First-principles data

When interstitial hydrogen close to the interface of a-Al2O3 on 1L WSe2 (4.8 Å into the amorphous Al2O3 from interface 1, bonded to 1 O at charge +1, bonded to 2 Al at charge -1) is calculated with r2SCAN+rVV10 (remark: one site in one model; includes a wider rearrangement of the stack; its depth differs with its charge; the same calculation in HSE06 missed its lab check), the E(+1/-1) − Ev, 1L-WSe2 is 1.29 eV.